1. Co(0001) (clean surface), surface Co atom (bonded to 9 Co, and to Si of the adsorbate; level with the adsorbate-free surface's top heavy atom) beside reacted SiI4 (split into Si (on Co) and 4 × I (on Co)), surface coverage 1.19 nm⁻²: RPBE ΔSCF on r²SCAN+rVV10 geometries (remark: its lab check passed, but had no case like this; its calibration, in a metal, may not carry over; other products may be lower; about the mean of a spin-split line) Co 2p3/2 core-level binding energy relative to EF (calibrated against one experimental peak) 778.19 eV